DFT results

PET-OMat-S (machine-learned potential) predicts that In3N8Sc3Y2 (space group Pm) has a polycrystalline shear wave velocity of 4.109 km/s and a Debye temperature from elastic wave velocities of 577.7 K.

MACE-MPA-0+D3(BJ) (machine-learned potential) predicts that HfO8Si2Sn (space group I-4m2) has a polycrystalline shear wave velocity of 3.934 km/s and a Debye temperature from elastic wave velocities of 592.0 K.

GFN1-xTB (tight binding) gives Al4As2Ga3InP6 (space group Cm) a polycrystalline shear wave velocity of 3.042 km/s and a Debye temperature from elastic wave velocities of 358.8 K.

MACE-MPA-0 (machine-learned potential) predicts that Na2TaNbO6 (space group R3) has a polycrystalline shear wave velocity of 3.220 km/s and a Debye temperature from elastic wave velocities of 461.2 K.

SevenNet-l3i5 (machine-learned potential) gives Cd3MgZn2Te6 (space group P31m) a polycrystalline shear wave velocity of 1.608 km/s and a Debye temperature from elastic wave velocities of 166.2 K.

MACE-MPA-0 (machine-learned potential) predicts that Co2CuNi3 (space group Cm) has a polycrystalline shear wave velocity of 3.086 km/s and a Debye temperature from elastic wave velocities of 459.8 K.

PET-OMat-S (machine-learned potential) predicts that Y2ScAl2InN6 (space group C2/m) has a polycrystalline shear wave velocity of 4.324 km/s and a Debye temperature from elastic wave velocities of 619.6 K.

PET-OMat-S (machine-learned potential) predicts that As4Be2GeSi (space group I-4) has a polycrystalline shear wave velocity of 3.463 km/s and a Debye temperature from elastic wave velocities of 420.8 K.